Computed values

At the HSE06 hybrid DFT level, a complex of Al substituting for Hf and H at an interstitial site in ordered Hf0.5Zr0.5O2 (Pc) (polar orthorhombic phase, Hf and Zr in alternate (001) planes, charge +1, spin 1/2, about C1 symmetry, nucleus: Zr with 7 O at 2.04 to 2.29 Å, 2.28 Å from the atom with the most spin) (remark: a lower, rearranged state exists; the isotropic part is numerically unsure by about 3 MHz; the isotropic part lacks core polarization) shows a principal ⁹¹Zr hyperfine value (smallest in size) of 8.46 MHz, a principal ⁹¹Zr hyperfine value (middle in size) of 8.97 MHz and a principal ⁹¹Zr hyperfine value (largest in size) of 9.26 MHz.
At the HSE06 hybrid DFT level, a complex of Al substituting for Zr and an O vacancy in baddeleyite (ZrO2) (charge +2, spin 1/2, on the O site with 3 Zr at a mean 2.09 Å, about C1 symmetry, nucleus: Zr with 7 O at 2.04 to 2.30 Å, 4.35 Å from the atom with the most spin) (remark: the isotropic part is numerically unsure by about 3 MHz; the isotropic part lacks core polarization) shows a principal ⁹¹Zr hyperfine value (smallest in size) of -3.75 MHz, a principal ⁹¹Zr hyperfine value (middle in size) of -3.89 MHz and a principal ⁹¹Zr hyperfine value (largest in size) of -8.81 MHz.